{"compound": "the aqueous oxidation of the Si-Ge bond of Si(GeH3)2F-GeH3 (a cluster model of SiGe) by peracetic acid", "system": "3 further explicit waters, etchant at 1 mol/L, multistep oxidation", "method": "ωB97M-V/SMD//B3LYP-D4", "remark": "this method missed its lab check; ωB97M-V's barriers for Ge and SiGe are far above those from measured etch rates", "gas-phase electronic energy component of the Gibbs free energy of activation at 25 °C [kJ mol⁻¹]": 67.5, "ΔΔG‡_solv (continuum model, 25 °C) [kJ mol⁻¹]": -43.5, "ΔZPE term of the free-energy barrier ΔG‡ at 25 °C [kJ mol⁻¹]": -0.9, "finite-temperature enthalpy correction to the Gibbs free energy barrier (without ZPVE) at 25 °C [kJ mol⁻¹]": -0.9, "entropic contribution (−TΔS‡) to the Gibbs free energy of activation at 25 °C [kJ mol⁻¹]": 58.4}